Computed values

RaAs2O6 (P-31m) / HSE06 / computed smallest direct gap 5.527 eV / polycrystalline shear modulus in the Voigt-Reuss-Hill approximation 58.44 GPa / Young's modulus E in the Hill approximation 150.8 GPa / elastic constant C11 264.3 GPa / elastic constant C12 100.2 GPa / elastic constant C13 54.94 GPa